First-principles data

r2SCAN+rVV10 run on PdTe6O13 (11-20) surface (R-3) finished: surface energy γ = 0.6 J/m2
r2SCAN+rVV10 run on K3TiMn2Sb3Te (1 1 0) surface (Cm) (remark: may be polar) finished: surface energy γ = 0.4 J/m2